First-principles data

r2SCAN+rVV10 run on Y_Zr–V_O complex at the 180° (100) domain wall in orthorhombic Pca2_1 ZrO2, tetragonal mode preserved across the wall, polar layers in registry, q = +1, defect pair at (0, 0, 0) and (0.25, -0.25, 0.25) in the nonpolar parent cell, 3-fold coordinated O site, one pair per 51 Å² of wall (remark: the defect changes its form as the wall passes) finished: minimum Y bond length at the lowest-energy domain-wall site = 2.21 Å, Bader charge of Y at its most stable site at the domain wall = 2.24 e, distance from Y to its nearest bonded neighbour in the preferred domain = 2.11 Å, Y Bader charge in the more stable domain = 2.22 e
r2SCAN+rVV10 run on Y_Hf–V_O complex at the 180° (100) domain wall in orthorhombic Pca2_1 HfO2, tetragonal mode preserved across the wall, polar layers in registry, q = +1, defect pair at (0.5, 0, 0.5) and (0.25, -0.25, 0.75) in the nonpolar parent cell, 3-fold coordinated O site, one pair per 51 Å² of wall finished: minimum Y bond length at the lowest-energy domain-wall site = 2.12 Å, Bader charge of Y at its most stable site at the domain wall = 2.23 e, distance from Y to its nearest bonded neighbour in the preferred domain = 2.10 Å, Y Bader charge in the more stable domain = 2.22 e
r2SCAN+rVV10 run on Y_Hf–V_O complex at the 180° (010) domain wall in orthorhombic Pca2_1 Hf0.5Zr0.5O2, with the tetragonal pattern reversed and the polar layers in register, which is locally Pbca, cations ordered in planes that alternate along c, charge +1, defect at (0, 0, 0) and (0.25, -0.25, 0.25) of the non-polar parent's cell, 3-fold O site, one defect per 53 Å² of wall finished: minimum Y bond length at the lowest-energy domain-wall site = 2.12 Å, Bader charge of Y at its most stable site at the domain wall = 2.22 e, distance from Y to its nearest bonded neighbour in the preferred domain = 2.12 Å, Y Bader charge in the more stable domain = 2.22 e